DFT results

At the TASK level, an In vacancy with added 2 H near the interface of amorphous HfO2 on amorphous In2O3 (0.8 Å into the amorphous In2O3 from interface 1) (remark: one site in one model; the glass itself may hold the carrier; involves a charge at which the stack's own anions bond to each other; the same calculation in HSE06 missed its lab check) shows a +1/-1 CTL referenced to the VBM of amorphous In2O3 of 0.24 eV.